We ran TASK on N on O's site with added H near the interface of amorphous Al2O3 on ZnO(11-20) (2.3 Å into the ZnO from interface 1) (remark: one site in one model; one charge is only metastable; the passivant doesn't stay bonded at the defect; an unsure charge correction; the same calculation in HSE06 missed its lab check) and found that its +4/+3 CTL relative to the ZnO VBM is -0.38 eV.